DFT results

Task: estimate the MACE-MPA-0 (machine-learned potential) result for Nb3Ti2HfC3N3 in Cm (remark: doubtful: the cell and its end members may not have kept one structure).
Answer: ΔH_mix relative to HfTi2Nb3N6 (C2/m) and HfTi2Nb3C6 (C2/m) -54.02 meV per atom